amorphous In2O3 (a-In2O3), In atom (bonded to 6 O; 3.88 Å from the defect) at interstitial H (charge -1; as a hydroxyl; nearest metals In at 2.6 Å, In at 2.7 Å, In at 2.8 Å, In at 2.8 Å and In at 2.9 Å) | r2SCAN (remark: not checked against measurements; a learned potential made the glass; metals trap two of the electrons, and in HSE06 such forms are almost never as stable as charge +1; includes a lasting rearrangement of the glass; without the cell's charged background, about 0.2 eV higher per unit of positive charge; with the core hole its sign may differ) | In 1s binding energy shift without final-state effects, relative to the In average in the defect-free film: -0.64 eV | initial-state contribution to the In 1s binding energy shift, referenced to the same atom with no defect present: -0.09 eV
a-InGaZnO (In:Ga:Zn = 2:3:1), In atom (with a share of the trapped electrons; neighbours O at 2.12, 2.18, 2.25 and 2.54 Å; nearest metal Zn at 3.33 Å; 2.82 Å from the defect) at interstitial H (charge -1; as a hydroxyl; nearest metals Ga at 2.3 Å, In at 2.7 Å, In at 2.8 Å, In at 3.1 Å and Ga at 3.2 Å) | r2SCAN (remark: not checked against measurements; a learned potential made the glass; it may ionize in a larger cell; metals trap two of the electrons, and in HSE06 such forms are almost never as stable as charge +1; without the cell's charged background, about 0.2 eV higher per unit of positive charge; with the core hole its sign may differ) | In 1s binding energy shift without final-state effects, relative to the In average in the defect-free film: 0.11 eV | initial-state contribution to the In 1s binding energy shift, referenced to the same atom with no defect present: -0.26 eV
amorphous In-Ga-Zn oxide (In:Ga:Zn = 2:1:3), In atom (bonded to 6 O; to 5 O without the defect; 3.39 Å from the defect) at an O vacancy (charge +2; the missing O was bonded to 1 Ga and 2 Zn; nearest metals Zn at 2.0 Å, Ga at 2.4 Å, Zn at 2.7 Å, Zn at 2.8 Å and Ga at 3.3 Å) | r2SCAN (remark: not checked against measurements; a learned potential made the glass; includes a lasting rearrangement of the glass; without the cell's charged background, about 0.2 eV higher per unit of positive charge; with the core hole its sign may differ) | In 1s binding energy shift without final-state effects, relative to the In average in the defect-free film: -0.26 eV | initial-state contribution to the In 1s binding energy shift, referenced to the same atom with no defect present: -0.33 eV
a-InGaZnO4 cooled at a rate of 270 × 10¹² K/s, In atom (bonded to 6 O; 3.01 Å from the defect) at interstitial H (charge +1; as a hydroxyl; nearest metals Zn at 2.3 Å, Zn at 2.5 Å, Ga at 2.7 Å, Ga at 3.0 Å and In at 3.0 Å) | r2SCAN (remark: not checked against measurements; a learned potential made the glass; without the cell's charged background, about 0.2 eV higher per unit of positive charge; with the core hole its sign may differ) | In 1s binding energy shift without final-state effects, relative to the In average in the defect-free film: 0.29 eV | initial-state contribution to the In 1s binding energy shift, referenced to the same atom with no defect present: 0.16 eV
amorphous In-Ga-Zn oxide (In:Ga:Zn = 4:1:1), In atom (with a share of the trapped electrons; neighbours O at 2.18, 2.22, 2.24 and 2.45 Å; nearest metal Ga at 2.68 Å; 1.72 Å from the defect) at an O vacancy holding one H (charge -1; as H on metal; the missing O was bonded to 1 In and 2 Ga; nearest metals Ga at 1.6 Å, In at 1.7 Å, Ga at 2.1 Å, In at 3.5 Å and In at 3.6 Å) | r2SCAN (remark: not checked against measurements; a learned potential made the glass; it may ionize in a larger cell; metals trap two of the electrons, and in HSE06 such forms are almost never as stable as charge +1; without the cell's charged background, about 0.2 eV higher per unit of positive charge; with the core hole its sign may differ) | In 1s binding energy shift without final-state effects, relative to the In average in the defect-free film: 0.18 eV | initial-state contribution to the In 1s binding energy shift, referenced to the same atom with no defect present: -0.01 eV
amorphous In-Zn oxide (In:Zn = 5:1), In atom (bonded to 5 O; 2.61 Å from the defect) at interstitial H (charge -1; as a hydroxyl; nearest metals In at 2.5 Å, In at 2.5 Å, In at 2.6 Å, In at 2.9 Å and In at 2.9 Å) | r2SCAN (remark: not checked against measurements; a learned potential made the glass; the structure isn't a minimum in HSE06; it may ionize in a larger cell; metals trap two of the electrons, and in HSE06 such forms are almost never as stable as charge +1; includes a lasting rearrangement of the glass; without the cell's charged background, about 0.2 eV higher per unit of positive charge; with the core hole its sign may differ) | In 1s binding energy shift without final-state effects, relative to the In average in the defect-free film: 0.35 eV | initial-state contribution to the In 1s binding energy shift, referenced to the same atom with no defect present: -0.06 eV
a-InGaZnO (In:Ga:Zn = 2:1:2), In atom (bonded to 6 O; 3.66 Å from the defect) at an O vacancy holding one H (charge +1; as H on metal; the missing O was bonded to 1 Ga and 3 Zn; nearest metals Zn at 2.0 Å, Zn at 2.2 Å, Ga at 2.3 Å, Zn at 2.7 Å and Zn at 3.3 Å) | r2SCAN (remark: not checked against measurements; a learned potential made the glass; without the cell's charged background, about 0.2 eV higher per unit of positive charge; with the core hole its sign may differ) | In 1s binding energy shift without final-state effects, relative to the In average in the defect-free film: -0.39 eV | initial-state contribution to the In 1s binding energy shift, referenced to the same atom with no defect present: -0.01 eV
amorphous indium-zinc oxide (2:1 In:Zn), In atom (bonded to 5 O; 3.51 Å from the defect) at interstitial H (charge -1; as a hydroxyl; nearest metals Zn at 2.1 Å, Zn at 2.4 Å, In at 2.7 Å, In at 2.8 Å and In at 2.9 Å) | r2SCAN (remark: not checked against measurements; a learned potential made the glass; it may ionize in a larger cell; metals trap two of the electrons, and in HSE06 such forms are almost never as stable as charge +1; without the cell's charged background, about 0.2 eV higher per unit of positive charge; with the core hole its sign may differ) | In 1s binding energy shift without final-state effects, relative to the In average in the defect-free film: 0.11 eV | initial-state contribution to the In 1s binding energy shift, referenced to the same atom with no defect present: 0.12 eV
a-InGaZnO (In:Ga:Zn = 10:1:1), In atom (bonded to 6 O; 3.65 Å from the defect) at interstitial H (charge -1; as a hydroxyl; nearest metals In at 2.7 Å, In at 2.8 Å, Zn at 2.9 Å, In at 3.2 Å and In at 3.3 Å) | r2SCAN (remark: not checked against measurements; a learned potential made the glass; it may ionize in a larger cell; metals trap two of the electrons, and in HSE06 such forms are almost never as stable as charge +1; without the cell's charged background, about 0.2 eV higher per unit of positive charge; with the core hole its sign may differ) | In 1s binding energy shift without final-state effects, relative to the In average in the defect-free film: 0.02 eV | initial-state contribution to the In 1s binding energy shift, referenced to the same atom with no defect present: 0.14 eV
amorphous indium-zinc oxide (1:3 In:Zn), In atom (bonded to 6 O; 3.46 Å from the defect) at interstitial H (charge -1; as H on metal; nearest metals Zn at 1.6 Å, Zn at 1.7 Å, Zn at 2.0 Å, Zn at 2.6 Å and Zn at 3.4 Å) | r2SCAN (remark: not checked against measurements; a learned potential made the glass; usually not the lowest form at this charge; without the cell's charged background, about 0.2 eV higher per unit of positive charge; with the core hole its sign may differ) | In 1s binding energy shift without final-state effects, relative to the In average in the defect-free film: -0.01 eV | initial-state contribution to the In 1s binding energy shift, referenced to the same atom with no defect present: -0.17 eV
a-InGaZnO (In:Ga:Zn = 3:2:1), In atom (bonded to 6 O; to 5 O without the defect; 2.92 Å from the defect) at an O vacancy holding two H (charge +2; as one H on metal and a hydroxyl; the missing O was bonded to 2 In, 1 Ga and 1 Zn; nearest metals Zn at 1.8 Å, Ga at 1.9 Å, In at 2.8 Å, In at 2.8 Å and In at 3.2 Å) | r2SCAN (remark: not checked against measurements; a learned potential made the glass; without the cell's charged background, about 0.2 eV higher per unit of positive charge; with the core hole its sign may differ) | In 1s binding energy shift without final-state effects, relative to the In average in the defect-free film: 0.32 eV | initial-state contribution to the In 1s binding energy shift, referenced to the same atom with no defect present: 0.31 eV
a-InGaZnO (In:Ga:Zn = 1:1:2), In atom (bonded to 6 O; 3.15 Å from the defect) at an O vacancy holding two H (charge 0; as two H on metals; the missing O was bonded to 1 Ga and 2 Zn; nearest metals Ga at 1.9 Å, Zn at 1.9 Å, Zn at 2.1 Å, Zn at 3.1 Å and Ga at 3.3 Å) | r2SCAN (remark: not checked against measurements; a learned potential made the glass; with the core hole its sign may differ) | In 1s binding energy shift without final-state effects, relative to the In average in the defect-free film: -0.19 eV | initial-state contribution to the In 1s binding energy shift, referenced to the same atom with no defect present: 0.01 eV